orthorhombic Ga2GeRh5 (space group Pbam), neutral gallium-on-rhodium antisite (Ga_Rh) (next to 4 Ga, 1 Ge and 8 Rh), 32-atom simulation cell, with respect to the elemental phases | DFT-r2SCAN | E_f: -0.04 eV
HfTi2VSe8 (space group P2/m), sheet, 2 layers | HSE06+D3(BJ) | calculated band-gap energy: 0.00 eV
hexagonal AsCuSr (space group P-6m2), (11-20) surface, d_slab = 10.4 Å | DFT-HSE06 (remark: doubtful: this k-mesh is coarse for a metal) | ionisation energy: 3.57 eV
tetragonal Au2NiZn (space group P4mm) | DFT (LDA) | density of electronic states g(E) within roughly 0.2 eV on either side of the Fermi level: 0.403 states/eV per atom | mean magnitude of the group velocity on the Fermi surface: 6.347 10⁵ m/s
tetragonal MgTaTi (space group P4/nmm), tungsten at the tantalum position (W_Ta), substituted fraction x = 1/8 | DFT-HSE06 | energy of substitution: -0.19 eV
B1 CHf, palladium at the hafnium position (Pd_Hf), substituted fraction x = 1/16 | DFT-HSE06 | density of electronic states g(E) within roughly 0.4 eV on either side of the Fermi level: 0.090 states/eV per atom
triclinic C2SeY2 (space group P-1) | DFT-HSE06 | density of electronic states g(E) within roughly 0.4 eV on either side of the Fermi level: 0.202 states/eV per atom
Sn12GeSiO16 (space group P3m1) | HISS | calculated largest Eg near the Fermi energy: 2.870 eV | calculated HOMO-LUMO gap: 2.870 eV
Hg2ZnSeTe2 (space group P3m1) | DFT-r2SCAN | unit cell dimension a: 4.433 Å | c: 10.97 Å
rhombohedral BaCu4P2 (space group R-3m), (10-11) surface, d_slab = 6.9 Å | DFT-HSE06 (remark: doubtful: the cells may differ in a second way, such as a distortion that only some of them made, so their differences needn't come from the stated change) | density of electronic states g(E) within roughly 0.2 eV on either side of the Fermi level: 0.195 states/eV per atom
tetragonal PbYb (space group P4/mmm), (110) surface, d_slab = 10.0 Å | DFT-HSE06 (remark: doubtful) | density of electronic states g(E) within roughly 0.2 eV on either side of the Fermi level: 0.519 states/eV per atom
hexagonal Co3Ru3W2 (space group P-6m2) | DFT (LDA) | density of electronic states g(E) within roughly 0.4 eV on either side of the Fermi level: 0.969 states/eV per atom
hexagonal Hf5MoN6 (space group P-6m2), neutral vacant hafnium site (Va_Hf) (site 3 of 3), 48-atom simulation cell, with respect to the elemental phases | r2SCAN+SOC (remark: doubtful: it includes the strain energy of another functional's geometry) | E_f: 1.82 eV
hexagonal InLaPdPt (space group P63mc), (10-10) surface, d_slab = 12.0 Å | optB86b-vdW (remark: doubtful: it includes the strain energy of another functional's geometry) | surface energy σ: 1.54 J/m^2
MgTaRh2 (space group P4/mmm), (110) surface, 6.4 Å film | PBEsol+SOC | density of electronic states g(E) within roughly 0.2 eV on either side of the Fermi level: 0.804 states/eV per atom
orthorhombic Mo4Ni3 (space group Cmmm) | DFT-r2SCAN (remark: doubtful: the cells may be in different spin or electronic states, so their differences needn't come from the stated change) | density of electronic states g(E) within roughly 0.4 eV on either side of the Fermi level: 1.090 states/eV per atom